r2SCAN meta-GGA predicts that Ca$_{2}$Mg$_{5}$NaPd$_{2}$ [P4/mbm] has a formation energy of -0.33 eV per atom.